DFT results

At the DD-PBE0 on HSE06 geometries level, Zr substituting for Al next to a vacant Al site in w-aluminum nitride (charge -1, spin 1/2, about C1 symmetry, nucleus: Al with 4 N at 1.87 to 1.89 Å, 1.87 Å from the atom with the most spin) (remark: the isotropic part lacks core polarization) shows an isotropic ²⁷Al hyperfine coupling a of -29.3 MHz and an axial ²⁷Al hyperfine coupling b (A∥ = a + 2b) of 1.33 MHz.